DFT results

We ran SevenNet-l3i5 (machine-learned potential) on Sn substituting for Al in YInScAlO6 (R3) (1 in 4) and found that its substitution energy E_sub is 4.41 eV. When a substitutional Pb impurity at the Al site in Al2YLaO6 (R32) (1 of 8 replaced) is calculated with MS2, the calculated widest DOS gap near the Fermi level EF is 2.184 eV and the calculated highest occupied to lowest unoccupied eigenvalue gap is 0.407 eV. When NbTiHfN3(010) (Imm2) (slab thickness = 6.5 Å) is calculated with DFT-r2SCAN, the calculated electronic band gap is 0.00 eV. When the (001) surface of diamond cubic Si (Fd-3m) (13.6 Å film, hydrogen-capped) is calculated with DFT-PBEsol, the conduction band minimum below the vacuum level is 3.99 eV. We ran MACE-MPA-0 (machine-learned potential) on Sn3SiGe2O12 (P2) and found that its V/N is 16.4 Å3/atom. When a neutral N vacancy in Al6PN2As3 (P31m) (36-atom supercell, referenced to the pure elements) is calculated with DFT-PBE, the E_form is 3.18 eV. When WNbS4 (Pmma) is calculated with PBE+D3(BJ) (remark: doubtful), the N(E) within ~0.4 eV of EF is 0.431 states/eV per atom. We ran DFT-PBEsol on Nb2MgO5(001) (Cmcm) (slab thickness = 14.7 Å) and found that its average distance from each atom to its closest neighbor is 1.935 Å, its slab thickness between the outermost nuclei is 13.28 Å and its shortest interatomic distance d_min is 1.788 Å. We ran DFT-PBEsol on ordered In0.8Ga0.2As(100) (Imm2) (slab thickness = 4.3 Å) and found that its conduction band minimum below the vacuum level is 3.55 eV. When ordered ZnSn0.5Ge0.5O3 (Ima2) is calculated with DFT-PBEsol (remark: doubtful: it includes the strain energy of another functional's geometry), the enthalpy of mixing ΔH_mix from the Ibam end members ZnGeO3 and ZnSnO3 is -3.633 meV per atom. When a neutral Si vacancy in ordered Ge1.5Si1.5N4 (R3) (28-site supercell) is calculated with DFT-PBEsol, the calculated widest DOS gap near the Fermi level EF is 2.098 eV and the calculated highest occupied to lowest unoccupied eigenvalue gap is 0.000 eV. We ran AM05 on a substitutional Hg impurity at the Al site (site 7 of 7) in Al7P2As5 (R3m) (1 of 28 replaced) (remark: doubtful: the moment doesn't fit the electron count, so bands are partly filled on this k-mesh) and found that its net μ_spin per cell is 0.556 μB and its maximum site-projected spin moment is 0.070 μB. When a neutral P vacancy (site 4 of 4) in Ga5AlP4As2 (P3m1) (36-atom cell) is calculated with DFT-PBEsol, the average outward breathing displacement of the defect's nearest neighbours is -0.208 Å and the largest host-atom relaxation distance is 0.346 Å. We ran BLYP on Cu3KS2(100) (C2/m) (slab thickness = 6.6 Å) and found that its WF is 2.80 eV. When 1T-TiSe2 (P-3m1) is calculated with r²SCAN+D3(BJ), the unit-cell parameter a is 3.534 Å and the lattice constant c is 6.048 Å. Measurements on TiSe2 (P-3m1) find a = 3.53 Å (hexagonal). We ran DFT-r2SCAN on α-cristobalite SiO2(100) (P41212) (slab thickness = 7.6 Å) and found that its VBM depth below vacuum is 8.44 eV. In the lab, SiO2 (amorphous) shows an ionisation energy of 9.4 eV.